Computed values

Calculations on B substituting for N (next to 3 Mo and 3 V) in V3Mo5N8 (P-3m1) (1 in 16) with DFT-LDA yield a density of states within about 0.4 eV of the Fermi level of 0.460 states/eV per atom. With N12-SX, we obtain for a (10-10) film of MgCd2S3 (about 10 Å thick ({211} on the underlying cubic axes), with Hg for the outermost Cd) a calculated smallest direct gap of 1.346 eV. With HISS, we obtain for Hf8C3N2 (C2/m, monoclinic) a density of states within about 0.4 eV of the Fermi level of 0.318 states/eV per atom. With GGA-PBEsol, we obtain for CoGa2S4 (cobalt thiogallate) (I-4, tetragonal) a largest spin moment on one atom of 2.103 μB.